At the HSE06 level, BeAg2SiS4 (C2, No. 5) (C2-type ordering) shows a total-energy difference E − E(ordered I-4) of 100.4 meV/atom.
At the PBEsol+DMFT level, MnFePtCo (Imm2, No. 44) shows a maximum dynamically screened moment of a d shell in the paramagnetic state of 2.653 μB and a max. d-shell μ_inst of 3.118 μB.
According to r2SCAN, Al4N3P (Cm, No. 8) has a cell volume per atom of 12.6 A^3/atom.
At the PBEsol+DMFT level, MgRePd6 (I4mm) shows a calculated E_g of 0.00 eV.
According to PET-OMAD-S (machine-learned potential), Cd6SSe3Te2 (P3m1, No. 156) (remark: without LO-TO splitting) has a top zone-centre optical mode of 201 cm-1.
Measurements on unstrained TiSe2 (P-3m1) find a refractive index of 5.92. According to LDA, 1T-TiSe2 (P-3m1, No. 164) (under uniaxial strain of +1.5% in the [1-100] direction, other dimensions fixed) has a reflectance at 589 nm of 29.67 %, a real refractive index (589 nm) of 2.261, a k at 589 nm of 1.492, a real refractive index (193 nm) of 0.986 and a k at 193 nm of 1.336.
According to r2SCAN, Ga4NAs2Bi (R3m, No. 160) has a cell volume per atom of 21.9 A^3/atom.
According to r2SCAN+D3(BJ), ordered In0.625Ga0.375Se (P3m1, No. 156) has a lattice parameter a of 3.915 Å, a c-axis length of 33.34 Å, a mass density of 5.308 g cm⁻³, a mean nearest-neighbour distance of 2.569 Å, a shortest bond length from Se to its first coordination sphere of 2.505 Å and a longest Se bond length in the first coordination shell of 2.621 Å.